Formula  Symmetry  Case  Method  Remark  Result
α-quartz SiO2  P3221  C on O's site next to interstitial Na  r2SCAN  -  E_bind (C_O^{-1} + Na_i^{+1} → (C_O-Na_i)^{0}, positive if bound) 1.52 eV; E_bind (C_O^{-2} + Na_i^{+1} → (C_O-Na_i)^{-1}, positive if bound) 2.89 eV
o-HfO2  Pca21  Si-Sc pair (Si_Hf–Sc_Hf)  HSE06  the host may rearrange around Sc_Hf–Si_Hf(+2); the host may rearrange around Sc_Hf(+1)  E_bind (Sc_Hf^{+1} + Si_Hf^{+1} → (Sc_Hf-Si_Hf)^{+2}, positive if bound) 0.24 eV
InGaZnO4 (indium gallium zinc oxide)  P2/m  N-F pair (N_O–F_O), ordered alloy  r2SCAN  F_O–N_O(+4) may not be converged; the host may rearrange around N_O(+3); N_O(+3) may not be converged  E_bind (F_O^{+1} + N_O^{+3} → (F_O-N_O)^{+4}, positive if bound) -1.48 eV
diamond cubic Si  -  Te-Sb pair (Te_Si–Sb_Si)  r2SCAN  -  E_bind (Sb_Si^{+1} + Te_Si^{+2} → (Sb_Si-Te_Si)^{+3}, positive if bound) -0.99 eV; E_bind (Sb_Si^{+1} + Te_Si^{+1} → (Sb_Si-Te_Si)^{+2}, positive if bound) -0.41 eV; E_bind (Sb_Si^{+1} + Te_Si^{0} → (Sb_Si-Te_Si)^{+1}, positive if bound) 0.18 eV
zincblende Si0.5Ge0.5  -  H-vacancy pair (H_i–Vac_Ge), ordered alloy  HSE06  v_Ge–H_i(-1) can rearrange into a lower defect; v_Ge(-1) can rearrange into a lower defect  E_bind (Fermi level in the middle of the gap, positive if bound) 2.28 eV
β-Ga2O3  -  Fe-Be pair (Fe_Ga–Be_Ga)  r2SCAN  -  E_bind (Be_Ga^{0} + Fe_Ga^{+1} → (Be_Ga-Fe_Ga)^{+1}, positive if bound) 0.88 eV; E_bind (Be_Ga^{0} + Fe_Ga^{0} → (Be_Ga-Fe_Ga)^{0}, positive if bound) 0.76 eV; E_bind (Be_Ga^{-1} + Fe_Ga^{0} → (Be_Ga-Fe_Ga)^{-1}, positive if bound) 0.08 eV; E_bind (Be_Ga^{-1} + Fe_Ga^{-1} → (Be_Ga-Fe_Ga)^{-2}, positive if bound) -0.29 eV
rutile GeO2  P42/mnm  N-F pair (N_O–F_O)  HSE06  F_O–N_O(+6) may not be converged; the host may rearrange around F_O–N_O(+6); N_O(+5) can rearrange into a lower defect; N_O(+5) may not be converged; the host may rearrange around N_O(+5)  E_bind (F_O^{+1} + N_O^{+5} → (F_O-N_O)^{+6}, positive if bound) -1.08 eV
HfZrO4  Pc  Ga on Hf's site next to W on Hf's site, an ordered alloy  HSE06  some electrons of Ga_Hf–W_Hf(-7) may be the host's own; Ga_Hf–W_Hf(-7) may not be converged; the host may rearrange around Ga_Hf–W_Hf(-7); some electrons of Ga_Hf(-3) may be the host's own; the host may rearrange around Ga_Hf(-3); some electrons of W_Hf(-6) may be the host's own; W_Hf(-6) may not be converged; the host may rearrange around W_Hf(-6); a level of Ga_Hf–W_Hf may be missing  E_bind (Fermi level at the conduction band minimum, positive if bound) -0.53 eV
4H-SiC  -  vacancy-S pair (Vac_C–S_C)  HSE06  -  E_bind (Fermi level in the middle of the gap, positive if bound) 0.77 eV; E_bind (Fermi level at the conduction band minimum, positive if bound) 2.30 eV; E_bind (neutral defects, positive if bound) 3.13 eV
zinc-blende GaAs  F-43m  Zn on Ga's site next to a vacancy of As  r2SCAN  the host may rearrange around Zn_Ga–v_As(-2); v_As can rearrange into a lower defect  E_bind (Zn_Ga^{-1} + Vac_As^{-1} → (Zn_Ga-Vac_As)^{-2}, positive if bound) 0.07 eV
zircon-type HfSiO4  -  vacancy-Al pair (Vac_O–Al_Si)  HSE06  -  E_bind (Al_Si^{0} + Vac_O^{+2} → (Al_Si-Vac_O)^{+2}, positive if bound) 1.08 eV; E_bind (Al_Si^{-1} + Vac_O^{+2} → (Al_Si-Vac_O)^{+1}, positive if bound) 1.19 eV; E_bind (Al_Si^{-1} + Vac_O^{+1} → (Al_Si-Vac_O)^{0}, positive if bound) 0.88 eV; E_bind (Al_Si^{-1} + Vac_O^{0} → (Al_Si-Vac_O)^{-1}, positive if bound) -0.23 eV; E_bind (Al_Si^{-1} + Vac_O^{-1} → (Al_Si-Vac_O)^{-2}, positive if bound) -0.70 eV; E_bind (Al_Si^{-1} + Vac_O^{-2} → (Al_Si-Vac_O)^{-3}, positive if bound) -1.37 eV
wurtzite AlN  P63mc  Ti-Ge pair (Ti_Al–Ge_Al)  PBE0  -  E_bind (Ge_Al^{+1} + Ti_Al^{+1} → (Ge_Al-Ti_Al)^{+2}, positive if bound) -0.57 eV; E_bind (Ge_Al^{+1} + Ti_Al^{0} → (Ge_Al-Ti_Al)^{+1}, positive if bound) 0.09 eV; E_bind (Ge_Al^{-1} + Ti_Al^{0} → (Ge_Al-Ti_Al)^{-1}, positive if bound) 0.78 eV; E_bind (Ge_Al^{-1} + Ti_Al^{-1} → (Ge_Al-Ti_Al)^{-2}, positive if bound) 0.22 eV
wurtzite ZnO  P63mc  N-Cl pair (N_O–Cl_O)  HSE06  -  E_bind (Cl_O^{+1} + N_O^{0} → (Cl_O-N_O)^{+1}, positive if bound) 0.15 eV; E_bind (Cl_O^{+1} + N_O^{-1} → (Cl_O-N_O)^{0}, positive if bound) 0.49 eV
alpha-Al2O3  R-3c  Hf on Al's site next to La on Al's site  HSE06  some electrons of Hf_Al–La_Al(-2) may be the host's own; the host may rearrange around Hf_Al–La_Al(-2); some electrons of Hf_Al(-2) may be the host's own  E_bind (Hf_Al^{-2} + La_Al^{0} → (Hf_Al-La_Al)^{-2}, positive if bound) 0.78 eV
monoclinic ZrO2  P21/c  Sr on Zr's site next to interstitial H  PBE0  -  E_bind (Sr_Zr^{-2} + H_i^{+1} → (Sr_Zr-H_i)^{-1}, positive if bound) 0.68 eV; E_bind (Sr_Zr^{-2} + H_i^{-1} → (Sr_Zr-H_i)^{-3}, positive if bound) -0.06 eV
β-Si3N4  -  O-Mg pair (O_i–Mg_Si)  HSE06  the host may rearrange around Mg_Si–O_i(-4); Mg_Si–O_i(-4) may not be converged; Mg_Si–O_i can rearrange into a lower defect; the host may rearrange around O_i(-2)  E_bind (Fermi level at the conduction band minimum, positive if bound) -1.33 eV
cubic Sc2O3  -  H-vacancy pair (H_i–Vac_O)  PBE0  -  E_bind (Vac_O^{+2} + H_i^{+1} → (Vac_O-H_i)^{+3}, positive if bound) -0.35 eV; E_bind (Vac_O^{0} + H_i^{-1} → (Vac_O-H_i)^{-1}, positive if bound) 0.25 eV
hexagonal GaN  -  Li-B pair (Li_Ga–B_Ga)  HSE06  the host may rearrange around B_Ga–Li_Ga(+1)  E_bind (B_Ga^{0} + Li_Ga^{+1} → (B_Ga-Li_Ga)^{+1}, positive if bound) 0.99 eV
diamond-cubic Ge  Fd-3m  P on Ge's site next to interstitial F  HSE06  -  E_bind (P_Ge^{+1} + F_i^{-1} → (P_Ge-F_i)^{0}, positive if bound) 0.42 eV
h-BN  P63/mmc  B-Al pair (B_N–Al_B)  HSE06  Al_B–B_N(+3) may not be converged; B_N(+1) may not be converged  E_bind (Al_B^{0} + B_N^{+1} + 2 h⁺ → (Al_B-B_N)^{+3}, positive if bound) 3.26 eV